We ran r2SCAN ΔSCF on r2SCAN+rVV10 geometries on a Si atom (in CH3Cl2Si; bonded to C and 2 Cl, and to Si of the surface) of reacted SiMeCl3 (split into CH3Cl2Si (on Si) and Cl (on Si)) on clean Si(100)-p(2×2) with buckled dimers (surface coverage 0.85 nm⁻²) (remark: not checked against measurements; other products may be lower) and found that its core-level Si 2p3/2 binding-energy shift (relative to Si bonded to C and 3 Cl in gaseous SiMeCl3) is -2.51 eV, its initial-state part of the Si 2p3/2 shift (relative to Si bonded to C and 3 Cl in gaseous SiMeCl3) is -0.45 eV and its final-state (screening) part of the Si 2p3/2 shift (relative to Si bonded to C and 3 Cl in gaseous SiMeCl3) is -2.06 eV. When a Si atom (in Cl5Si2; bonded to 3 Cl and Si) of reacted Si2Cl6 (split into Cl5Si2 (on O) and Cl (with no bond to the surface)) on amorphous HfO2 surface with OH at an areal density of 6.7 nm⁻² (surface coverage 0.84 nm⁻²) is calculated with r2SCAN ΔSCF on r2SCAN+rVV10 geometries (remark: not checked against measurements; one small patch, and a learned potential made the glass; other products may be lower), the core-level Si 2p3/2 binding-energy shift (relative to Si bonded to 3 Cl and Si in gaseous Si2Cl6) is -1.74 eV, the initial-state part of the Si 2p3/2 shift (relative to Si bonded to 3 Cl and Si in gaseous Si2Cl6) is -0.80 eV and the final-state (screening) part of the Si 2p3/2 shift (relative to Si bonded to 3 Cl and Si in gaseous Si2Cl6) is -0.94 eV. We ran PBEsol ΔSCF on r2SCAN+rVV10 geometries on a Si atom (in ClH2Si; bonded to 2 H and Cl, and to N of the surface) of reacted SiH2Cl2 (split into ClH2Si (on Ga and N) and Cl (on Ga)) on bare GaN(10-10) (coverage 1.01 per nm²) (remark: not checked against measurements; other products may be lower) and found that its core-level Si 2p3/2 binding-energy shift (relative to Si bonded to 2 H and 2 Cl in gaseous SiH2Cl2) is -2.03 eV. When a Si atom (bonded to 4 O) of intact adsorbed Si(OEt)4 on 0.25 ML O(hcp)/Ru(0001)-(2×2) (surface coverage 0.99 nm⁻²) is calculated with r2SCAN ΔSCF on r2SCAN+rVV10 geometries (remark: not checked against measurements; the hole is probably overscreened in this small cell), the core-level Si 2p3/2 binding-energy shift (relative to Si bonded to 4 O in gaseous Si(OEt)4, after adding the adsorbate-free surface's work function) is 0.60 eV and the final-state (screening) part of the Si 2p3/2 shift (relative to Si bonded to 4 O in gaseous Si(OEt)4, after adding the adsorbate-free surface's work function) is -1.57 eV. When a Si atom (in C3H9Si; bonded to 3 C, and to Ir of the surface) of reacted SiMe3Cl (split into C3H9Si (on Ir) and Cl (on Ir)) on pristine iridium (111) substrate (surface coverage 0.98 nm⁻²) is calculated with PBEsol ΔSCF on r2SCAN+rVV10 geometries (remark: not checked against measurements; other products may be lower), the core-level Si 2p3/2 binding-energy shift (relative to Si bonded to 3 C and Cl in gaseous SiMe3Cl, after adding the adsorbate-free surface's work function) is -2.33 eV. We ran PBEsol ΔSCF on r2SCAN+rVV10 geometries on a Si atom (bonded to N and 3 C; one of 2 alike) of intact adsorbed SiMe3(NHSiMe3) on bare, unpassivated (110) RuAl (surface coverage 1.00 nm⁻²) (remark: not checked against measurements; at best metastable, as a reacted form is lower; the hole is probably overscreened in this small cell) and found that its core-level Si 2p3/2 binding-energy shift (relative to Si bonded to N and 3 C in gaseous SiMe3(NHSiMe3), after adding the adsorbate-free surface's work function) is -0.42 eV. We ran r2SCAN ΔSCF on r2SCAN+rVV10 geometries on a Si atom (bonded to 2 H and 2 I, and to O of the surface) of intact adsorbed SiH2I2 on hydroxylated α-Al2O3(0001) termination with 15.3 μ-OH/nm² (surface coverage 0.73 nm⁻²) (remark: not checked against measurements) and found that its core-level Si 2p3/2 binding-energy shift (relative to Si bonded to 2 H and 2 I in gaseous SiH2I2) is -2.13 eV, its initial-state part of the Si 2p3/2 shift (relative to Si bonded to 2 H and 2 I in gaseous SiH2I2) is -1.27 eV and its final-state (screening) part of the Si 2p3/2 shift (relative to Si bonded to 2 H and 2 I in gaseous SiH2I2) is -0.86 eV. We ran r2SCAN ΔSCF on r2SCAN+rVV10 geometries on a Si atom (in C3H9Si; bonded to 3 C, and to N of the surface) of the adsorbed product of the step N-H* + SiMe3(NMe2) → N-SiMe3* + HNMe2 on β-Si3N4(10-10) with 4.5 NH2 and 4.5 NH per nm² (coverage 0.76 per nm²) (remark: not checked against measurements; the product may have lower forms) and found that its core-level Si 2p3/2 binding-energy shift (relative to Si bonded to N and 3 C in gaseous SiMe3(NMe2)) is -0.79 eV, its initial-state part of the Si 2p3/2 shift (relative to Si bonded to N and 3 C in gaseous SiMe3(NMe2)) is 0.12 eV and its final-state (screening) part of the Si 2p3/2 shift (relative to Si bonded to N and 3 C in gaseous SiMe3(NMe2)) is -0.91 eV. We ran r2SCAN ΔSCF on r2SCAN+rVV10 geometries on a Si atom (in Cl5Si2; bonded to 2 Cl and Si, and to O of the surface) of reacted Si2Cl6 (split into Cl5Si2 (on O) and Cl (on Si)) on dehydrated amorphous SiO2 with strained, exposed Si sites and 1.4 free OH/nm² (surface coverage 0.69 nm⁻²) (remark: not checked against measurements; one small patch, and a learned potential made the glass; the surface is metastable, as it has a lower form; other products may be lower) and found that its core-level Si 2p3/2 binding-energy shift (relative to Si bonded to 3 Cl and Si in gaseous Si2Cl6) is -0.63 eV, its initial-state part of the Si 2p3/2 shift (relative to Si bonded to 3 Cl and Si in gaseous Si2Cl6) is -0.09 eV and its final-state (screening) part of the Si 2p3/2 shift (relative to Si bonded to 3 Cl and Si in gaseous Si2Cl6) is -0.54 eV. We ran HSE06 ΔSCF on r2SCAN+rVV10 geometries on a Si atom (bonded to 4 F) of intact adsorbed SiF4 on bare, unpassivated (10-10) AlN (surface coverage 1.08 nm⁻²) (remark: not checked against measurements; at best metastable, as a reacted form is lower; less sure, as electrons probably drifted into a level that the hole pulls down) and found that its core-level Si 2p3/2 binding-energy shift (relative to Si bonded to 4 F in gaseous SiF4) is -0.12 eV. When a Si atom (in H7NSi3; bonded to 3 H and N, and to 2 W of the surface) of reacted trisilylamine (split into H8NSi3 (on W) and H (on W)) on bare W(110) (coverage 0.88 per nm²) is calculated with RPBE ΔSCF on r2SCAN+rVV10 geometries (remark: not checked against measurements; other products may be lower), the core-level Si 2p3/2 binding-energy shift (relative to Si bonded to 3 H and N in gaseous SiH3(NSi2H6), after adding the adsorbate-free surface's work function) is -1.91 eV. When a Si atom (in Cl4Si2; bonded to 2 Cl and Si, and to O of the surface; one of 2 alike) of reacted Si2Cl6 (split into Cl4Si2 (on O) and 2 × Cl (on Mo)) on p(2×1)-O/Mo(110) (0.5 ML, threefold hollow) (surface coverage 0.89 nm⁻²) is calculated with RPBE ΔSCF on r2SCAN+rVV10 geometries (remark: not checked against measurements; other products may be lower), the core-level Si 2p3/2 binding-energy shift (relative to Si bonded to 3 Cl and Si in gaseous Si2Cl6, after adding the adsorbate-free surface's work function) is -1.61 eV. When a Si atom (in C2H6Si; bonded to 2 C, and to 3 Cu of the surface) of the adsorbed product of the step SiMe3* → SiMe2* + Me* (earlier: SiMe3(NMe2) dissociates at its bond to NMe2) on pristine copper (111) substrate (surface coverage 1.14 nm⁻²) is calculated with r2SCAN ΔSCF on r2SCAN+rVV10 geometries (remark: not checked against measurements; the product may have lower forms), the core-level Si 2p3/2 binding-energy shift (relative to Si bonded to N and 3 C in gaseous SiMe3(NMe2), after adding the adsorbate-free surface's work function) is -1.85 eV, the initial-state part of the Si 2p3/2 shift (relative to Si bonded to N and 3 C in gaseous SiMe3(NMe2), after adding the adsorbate-free surface's work function) is 1.77 eV and the final-state (screening) part of the Si 2p3/2 shift (relative to Si bonded to N and 3 C in gaseous SiMe3(NMe2), after adding the adsorbate-free surface's work function) is -3.62 eV. When a Si atom (bonded to 4 Cl, and to O of the surface) of intact adsorbed SiCl4 on clean surface of InGaZnO4 in the amorphous phase (surface coverage 0.86 nm⁻²) is calculated with r2SCAN ΔSCF on r2SCAN+rVV10 geometries (remark: not checked against measurements; one small patch, and a learned potential made the glass; at best metastable, as a reacted form is lower), the core-level Si 2p3/2 binding-energy shift (relative to Si bonded to 4 Cl in gaseous SiCl4) is -0.89 eV, the initial-state part of the Si 2p3/2 shift (relative to Si bonded to 4 Cl in gaseous SiCl4) is 0.47 eV and the final-state (screening) part of the Si 2p3/2 shift (relative to Si bonded to 4 Cl in gaseous SiCl4) is -1.36 eV. When a Si atom (in ClSi; bonded to Cl, and to 3 Rh of the surface) of reacted SiCl2 (split into ClSi (on Rh) and Cl (on Rh)) on pristine rhodium (111) substrate (surface coverage 1.01 nm⁻²) is calculated with RPBE ΔSCF on r2SCAN+rVV10 geometries (remark: not checked against measurements; other products may be lower), the core-level Si 2p3/2 binding-energy shift (relative to Si bonded to 2 Cl in gaseous SiCl2, after adding the adsorbate-free surface's work function) is -4.47 eV. We ran PBEsol ΔSCF on r2SCAN+rVV10 geometries on a Si atom (in C3H9Si; bonded to 3 C, and to Si of the surface) of reacted SiMe3Cl (split into C3H9Si (on Si and Ti) and Cl (on Ti)) on bare C54-phase TiSi2(001) (surface coverage 0.64 nm⁻²) (remark: not checked against measurements; the thin slab distorts; the surface is metastable, as it has a lower form; other products may be lower) and found that its core-level Si 2p3/2 binding-energy shift (relative to Si bonded to 3 C and Cl in gaseous SiMe3Cl, after adding the adsorbate-free surface's work function) is -2.94 eV. When a Si atom (bonded to 3 C and Cl) of intact adsorbed SiMe3Cl on bare cubic TaN(100), distorted (coverage 0.65 per nm²) is calculated with r2SCAN ΔSCF on r2SCAN+rVV10 geometries (remark: not checked against measurements; the thin slab distorts; the surface is metastable, as it has a lower form; the slab is probably too thin, so it may be 0.4 eV off; at best metastable, as a reacted form is lower; the hole is probably overscreened in this small cell), the core-level Si 2p3/2 binding-energy shift (relative to Si bonded to 3 C and Cl in gaseous SiMe3Cl, after adding the adsorbate-free surface's work function) is -1.12 eV and the final-state (screening) part of the Si 2p3/2 shift (relative to Si bonded to 3 C and Cl in gaseous SiMe3Cl, after adding the adsorbate-free surface's work function) is -2.25 eV. When a Si atom (in F3Si; bonded to 3 F, and to Si of the surface) of reacted SiF4 (split into F3Si (on Si) and F (on Si)) on bare NiSi(010), in the setting Pnma, whose b is the shortest axis (coverage 0.89 per nm²) is calculated with RPBE ΔSCF on r2SCAN+rVV10 geometries (remark: not checked against measurements; the thin slab distorts; the surface is metastable, as it has a lower form; other products may be lower), the core-level Si 2p3/2 binding-energy shift (relative to Si bonded to 4 F in gaseous SiF4, after adding the adsorbate-free surface's work function) is -4.84 eV.